First-principles data

Crystal  System  Theory  Remark  Result
gaseous GeF4(NCMe)  name: (acetonitrile)tetrafluorogermanium  ωB97M-V//ωB97X-D3(BJ)  not checked against measurements  IE_v 13.34 eV; adiabatic ionization energy (cation is a weakly bound complex of fragments) 11.83 eV; adiabatic EA (anion relaxes to weakly associated fragments) 1.74 eV; vertical detachment energy of the anion (weakly bound fragments) 4.28 eV
gaseous ReH2  name: rhenium dihydride  B2GP-PLYP-D3(BJ)//ωB97X-D3(BJ)  not checked against measurements; a ground state's spin is unsure; spin-contaminated  IE_v 8.86 eV
gaseous TaCl2(OEt)  name: dichloro(ethoxo)tantalum  PBE0-D3(BJ)//ωB97X-D3(BJ)  not checked against measurements  IE_v 6.84 eV; ionization energy (adiabatic) 6.71 eV; vertical electron affinity 0.52 eV; EA_adiab 0.72 eV; VDE (anion) 0.98 eV
gaseous CrOBr  name: bromooxochromium  r2SCAN-D4//ωB97X-D3(BJ)  not checked against measurements  IE_v 9.13 eV; vertical electron affinity 1.71 eV; EA_adiab 1.92 eV; VDE (anion) 2.13 eV
gaseous AlMe(NEt2)  name: (diethylamido)(methyl)aluminium  r2SCAN-D4//ωB97X-D3(BJ)  not checked against measurements  IE_v 7.12 eV; ionization energy (adiabatic) 5.80 eV; vertical electron affinity 0.53 eV; EA_adiab 0.87 eV; VDE (anion) 1.11 eV
gaseous SbOBr3  name: tribromooxoantimony  r2SCAN-D4//ωB97X-D3(BJ)  not checked against measurements  IE_v 10.26 eV; ionization energy (adiabatic) 9.73 eV; vertical electron affinity 2.22 eV; EA_adiab 3.36 eV; VDE (anion) 3.95 eV
gaseous CrO2Cl(NH2)  name: amidochlorodioxochromium  r2SCAN-D4//ωB97X-D3(BJ)  not checked against measurements; the double hybrid and the other functionals disagree  IE_v 10.51 eV; ionization energy (adiabatic) 10.20 eV; vertical electron affinity 1.72 eV; EA_adiab 2.55 eV; VDE (anion) 3.35 eV
gaseous MgI2  name: magnesium diiodide  PBE0-D3(BJ)//ωB97X-D3(BJ)  -  IE_v 9.28 eV
gaseous In(NH2)3  name: triamidoindium  ωB97M-V//ωB97X-D3(BJ)  not checked against measurements  IE_v 9.12 eV; ionization energy (adiabatic) 8.41 eV; EA_adiab 0.46 eV; VDE (anion) 1.36 eV
gaseous MoCpMe2  name: (cyclopentadienyl)dimethylmolybdenum  ωB97M-V//ωB97X-D3(BJ)  not checked against measurements; a ground state's spin is unsure  IE_v 6.97 eV; ionization energy (adiabatic) 6.22 eV; vertical electron affinity 0.77 eV; EA_adiab 0.87 eV; VDE (anion) 0.90 eV
gaseous RuCl3  name: ruthenium trichloride  CCSD(T)//ωB97X-D3(BJ)  not checked against measurements  IE_v 9.67 eV; ionization energy (adiabatic) 9.51 eV; vertical electron affinity 3.07 eV; EA_adiab 3.82 eV; VDE (anion) 4.20 eV
gaseous FeOF  name: fluorooxoiron  ωB97M-V//ωB97X-D3(BJ)  not checked against measurements; a ground state's spin is unsure; spin-contaminated  IE_v 11.13 eV